compound & symmetry & system & theory & remark & computed band gap [eV] & experiment \\
\hline
Al1 Ge5 Ni4 Pt2 & I4/mmm & - & r²SCAN+rVV10 & - & 0.00 & - \\
Be1 Hg1 S2 & Cm & -0.75% (001) biaxial strain & HSE06 & - & 2.08 & - \\
Ba2 O8 Sn3 & C2/m & - & vdW-DF3-opt1 & - & 2.13 & - \\
Mo1 N1 Nb1 & P31m & - & HSE06 & - & 0.00 & - \\
Ca1 Cl4 Cs2 & I4/mmm & - & DD-RSH-CAM & - & 8.70 & - \\
At4 Cd4 Cl3 F1 & I4̄2m & - & HSE06+D3 & - & 1.20 & - \\
Ge3 Sn1 & R3m & +0.5% (0001) biaxial strain & PBEsol+D3 & - & 0.00 & - \\
O4 Sn1 Zr1 & Cmmm & at 8 gigapascals & HSE06 & - & 4.20 & - \\
S4 Te1 Zn5 & I4̄ & - & LDA & - & 1.58 & - \\
NiB & I41/amd & - & HSE06 & - & 0.00 & NiB (Cmcm): band gap = 0 eV (metallic, no gap) \\
Al1 Ga1 N2 & R3̄m & at 3 gigapascals & CAM-B3LYP & - & 6.90 & - \\
As2 Cd2 Cs1 K1 & P4mm & - & optB88-vdW & doubtful: the gap is so narrow that the bands may be crossed or inverted & 0.08 & - \\
Ba1 O4 Pb3 & I4mm & at the lattice parameters of SrPb₃O₄ & HSE06 & - & 2.82 & - \\
Al2 As4 B1 Ga1 & P3m1 & at the lattice parameters of GaAl₂BP₄ & HISS+SOC & - & 1.27 & - \\
O5 Ta2 & Cmmm & +4.5% [001]/[100] shear strain & r2SCAN & - & 2.66 & unstrained O5 Ta2 (phase not stated): band gap = 3.9 eV \\
Br1 Cl5 Cs2 Pb2 & Cm & - & r²SCANh+SOC & - & 3.34 & - \\